DFT results

Within a tunnelling model on HSE06 with spin–orbit coupling, As_Si in the film at the a-Ti$_{0.62}$Si$_{0.38}$/Si interface (sample 1, site 9, neighbors: 7 Ti, 1 Si) is found to have a log10 of the specific contact resistance in Ω cm² of -9.11. Within a tunnelling model on r2SCAN (our DFT code, unrelaxed), B for Si in plane 3 (site 1, with 4 Si as neighbours) at a contact of amorphous Ti0.50Si0.50 on Si, sample 23 is found to have a log10 of the specific contact resistance in Ω cm² of -9.23. Within a tunnelling model on r2SCAN (VASP, relaxed), Ga for Si in plane 3 (site 1, with 2 Ge and 2 Si as neighbours) at a contact of amorphous Ti0.50(Si,Ge)0.50 on Si0.5Ge0.5, sample 3 is found to have a log10 of the specific contact resistance in Ω cm² of -9.21. Within a tunnelling model on HSE06 with spin–orbit coupling, substitutional P on Si site 3 (4 Ti and 2 Si neighbors) in layer 1 of the a-Ti$_{0.50}$Si$_{0.50}$/Si interface (sample 7) is found to have a log10 of the specific contact resistance in Ω cm² of -9.07. sample 1 of the contact of amorphous Ti$_{0.33}$Si$_{0.67}$ on silicon with Si replaced by In at plane 2, site 1 (4 Si neighbours) was studied in a tunnelling model on r2SCAN (VASP, relaxed), where its log10 of the specific contact resistance in Ω cm² equals -9.09. Within a tunnelling model on r2SCAN (VASP, relaxed, spin orbit: False), antimony incorporated interstitially in an amorphous Ti$_{0.50}$Si$_{0.50}$ film contacting Si (site 1 of sample 25, with 1 titanium and 8 silicon neighbors) is found to have a log10 of the specific contact resistance in Ω cm² of -9.32.